Cs3Re2OCl10 (No. 139)
functional: r²SCAN+rVV10
calculated direct gap Eg^dir: 0.30 eV
calculated band gap including spin-orbit coupling: 0.31 eV

CsLa2CuSe4 (No. 63)
functional: r²SCAN+rVV10
Vzz(Cs): -3.85 ×10²¹ V/m²
Cs-site field-gradient asymmetry parameter: 0.46
Cs quadrupolar coupling constant CQ (absolute value): 0.319 MHz
highest-frequency Cs NQR line: 0.067 MHz
Vzz(La): 1.28 ×10²¹ V/m²
La-site field-gradient asymmetry parameter: 0.11

RbCoBr2F (P21/m)
functional: r²SCAN+U+rVV10 shifted to the HSE06 gap
refractive index n (λ → ∞): 1.78
high-frequency dielectric constant: 3.16
index of refraction n for 589 nm light: 1.81
optical birefringence (λ → ∞): 0.075
refractive-index anisotropy at 589 nm: 0.087
Abbe number Vd: 33

AgZnCrF6 (No. 163)
functional: r²SCAN + spin-orbit coupling
magnetocrystalline anisotropy energy per unit volume: 0.037 MJ/m³
magneto-crystalline anisotropy energy E_MCA: 0.028 meV per magnetic atom
μ₀M_spin: 0.28 T

Nb14S5 (No. 62)
functional: r2SCAN meta-GGA
single-crystal elastic constant C11: 307 GPa
single-crystal elastic constant C12: 130 GPa
single-crystal elastic constant C13: 148 GPa
single-crystal elastic constant C22: 324 GPa
single-crystal elastic constant C23: 137 GPa
single-crystal elastic constant C33: 303 GPa

BaAuGa2Ge (I4mm)
functional: r2SCAN meta-GGA
atomic volume: 22.7 A^3/atom

V3Ru2Rh (No. 123)
functional: r2SCAN meta-GGA
calculated band gap: 0.00 eV

YRh2Ge (No. 139)
functional: r2SCAN meta-GGA
mean Bader basin volume V_Bader of Y: 12.7 Å³
mean Bader basin volume V_Bader of Rh: 18.6 Å³
mean Bader basin volume V_Bader of Ge: 16.4 Å³

MgCo6AsP3 (No. 38)
functional: r2SCAN meta-GGA
resistivity × MFP, worst axis: 36.6 ×10⁻¹⁶ Ω m²
current spin polarization: 53 %

Rb2Ni2TeO6 (C2/m)
functional: r²SCAN+U
E above hull: 0.0 meV/atom
crystallographic density Dx: 5.34 g/cm^3
formation energy per atom including spin-orbit coupling: -1.470 eV per atom

La5Mg24 (No. 217)
functional: r2SCAN meta-GGA
atomic volume: 26.1 A^3/atom

Ba2RhIr (No. 160)
functional: r²SCAN+rVV10
density of states at the Fermi level: 0.79 per eV per atom